According to PBEsol, a neutral P vacancy ($\mathrm{V_{P}}$) (site 1 of 2) in AuSr$_8$P$_5$ (space group I-4, no. 82) (vs. pure elements, 28 atoms/cell) has a ΔE$_f$ of 2.95 eV. According to vdW-DF3-opt2, a neutral Ir-on-Cu antisite in Ir7Cu (space group Fm-3m) (32-atom cell, Ir-rich) (remark: doubtful: it includes the strain energy of another functional's geometry) has a ΔE$_f$ of -0.28 eV. According to r2SCAN+SOC, a neutral C vacancy ($\mathrm{V_{C}}$) (site 2 of 4) in MoNbZr$_6$C$_8$ (space group C2/m, no. 12) (vs. pure elements, 48 atoms/cell) (remark: doubtful: it includes the strain energy of another functional's geometry) has a ΔE$_f$ of 0.97 eV. According to r2SCAN, a neutral Pd vacancy ($\mathrm{V_{Pd}}$) in Al$_5$PdY (space group P4/mmm, no. 123) (vs. pure elements, 28 atoms/cell) has a ΔE$_f$ of 3.34 eV.